{"compound": "cadmium(II) telluride (CdTe)", "system": "silver dopant on a cadmium site (Ag_Cd), net spin 1 μB at charge 0 and 0 μB at charge -1", "method": "hybrid DFT (HSE06)", "remark": "such values missed their lab check", "PL band width W(0 K) for electron capture by the 0 state [eV]": 0.08, "emission linewidth at 0 K for hole capture by the -1 charge state [eV]": 0.07}
{"compound": "4H-carborundum", "system": "fluorine-silicon pair (F_i–Si_C), on the hexagonal site of C, net spin 1 μB at charge 0 and 0 μB at charge -1", "method": "hybrid DFT (HSE06)", "remark": "one charge is never the lowest (negative U); such values missed their lab check", "PL band width W(0 K) for electron capture by the 0 state [eV]": 0.45, "emission linewidth at 0 K for hole capture by the -1 charge state [eV]": 0.38}